Simulation summary

| crystal | symmetry | system | theory | median heat-carrier MFP [nm] | median group velocity of heat-carrying phonons [km/s] | median phonon lifetime (heat-carrying modes) [ps] |
|---|---|---|---|---|---|---|
| AgYSrTe$_3$ | No. 11 | absolute temperature 300 K | r2SCAN+rVV10 | 14 | 1.6 | 10 |